DFT results

Ni2Al3(11-21) (P-3m1), outer planes as cut: Ni/Al/Ni/Al at depths of 0.0/0.3/0.5/0.9 Å, axes: 4.0 × 4.0 × 4.9 Å | r2SCAN+rVV10//rev-vdW-DF2 (remark: not checked against measurements) | surface formation energy (at mid-range chemical potentials) 2.9 J/m^2
slab model of the orthorhombic Pca21 Hf0.5Zr0.5O2 (110) surface (free-standing, 8 cation layers), polar axis c, Hf and Zr in alternate planes, in-plane lattice relaxed, with areas as cut, bare | HSE06 on r2SCAN+rVV10 geometries (remark: not checked against measurements) | surface formation energy (mean of both faces) 1.6 J/m^2 | energy with respect to the bulk monoclinic (P21/c) phase 518.1 meV per cation | bulk energy of the parent phase with respect to monoclinic P21/c bulk 67.1 meV per cation | absolute vacuum-level difference between the two surfaces 0.01 eV